Calculated properties

Calculations on As₂CuY [P4/nmm, No. 129] (element: As) with r2SCAN meta-GGA yield a mean As 3d5/2 core-level shift due to screening of -0.07 eV.